DFT results

Y₃CoCu [C2/m, No. 12] | r2SCAN meta-GGA | plasma frequency 1.71 eV | r.m.s. Fermi speed 1.77 ×10⁵ m/s | resistivity–mean free path product (ρλ) 31.8 ×10⁻¹⁶ Ω m² | minimum unscreened plasma frequency 1.31 eV | ω_p,max 2.22 eV | resistivity scaling figure of merit ρλ for the best axis 18.3 ×10⁻¹⁶ Ω m²
Y₂PdGa [P2₁/m, No. 11] | r2SCAN meta-GGA | plasma frequency 2.83 eV | r.m.s. Fermi speed 3.34 ×10⁵ m/s | resistivity–mean free path product (ρλ) 22.2 ×10⁻¹⁶ Ω m² | minimum unscreened plasma frequency 2.37 eV | ω_p,max 3.39 eV | resistivity scaling figure of merit ρλ for the best axis 16.6 ×10⁻¹⁶ Ω m²
Sr₂Zn₄Ge₃Bi [P-4m2, No. 115] | r2SCAN meta-GGA | plasma frequency 4.92 eV | r.m.s. Fermi speed 10.6 ×10⁵ m/s | resistivity–mean free path product (ρλ) 23.8 ×10⁻¹⁶ Ω m² | minimum unscreened plasma frequency 1.09 eV | ω_p,max 5.98 eV | resistivity scaling figure of merit ρλ for the best axis 16.3 ×10⁻¹⁶ Ω m²
Sr₂MgReO₆ [C2/m, No. 12] | r2SCAN meta-GGA | plasma frequency 1.64 eV | r.m.s. Fermi speed 1.88 ×10⁵ m/s | resistivity–mean free path product (ρλ) 37.6 ×10⁻¹⁶ Ω m² | minimum unscreened plasma frequency 1.44 eV | ω_p,max 1.84 eV | resistivity scaling figure of merit ρλ for the best axis 31.2 ×10⁻¹⁶ Ω m²